{"compound": "SmAg₄Cd", "space_group": "F-43m", "method": "r2SCAN meta-GGA", "bulk modulus B_0 [GPa]": 89}
{"compound": "beta-CdP2", "space_group": "P43212", "system": "Sn on P's site", "method": "the study of a defect (r2SCAN, against HSE06's band edges)", "defect formation energy for a midgap Fermi level, minimized over the allowed atomic chemical potentials [eV]": 1.15, "mid-gap defect formation energy minimised over sites and allowed chemical potentials [eV]": 1.15}
{"compound": "Hf4ZrN6", "space_group": "Cmcm", "system": "(001) surface", "method": "r2SCAN meta-GGA", "work function φ [eV]": 3.74}
{"compound": "Cu₂HgIn₂S₅", "space_group": "C222₁", "method": "r2SCAN meta-GGA", "density [g cm⁻³]": 5.40, "energy relative to competing phases [meV atom⁻¹]": 7, "cohesive energy of the solid [eV/atom]": 3.32}
{"compound": "VSi₂O₆", "space_group": "C2/c", "method": "r2SCAN+U", "density [g cm⁻³]": 3.30, "energy relative to competing phases [meV atom⁻¹]": 64}
{"compound": "Bi₁₂CoIn₃O₂₈", "space_group": "C2", "method": "r2SCAN meta-GGA", "magnetic moment per atom [Bohr magnetons per atom]": 0.00}
{"compound": "Pr₃Si₂S₈Cl", "space_group": "C2/c", "method": "HSE06 hybrid DFT", "remark": "4f levels left out", "calculated minimum vertical gap between the valence and conduction bands [eV]": 3.79, "calculated energy gap including spin-orbit interaction [eV]": 3.73}
{"compound": "HfSe₃", "space_group": "P2₁/m", "system": "(102) face", "method": "r2SCAN+D4", "surface energy per unit area [J m⁻²]": 0.29}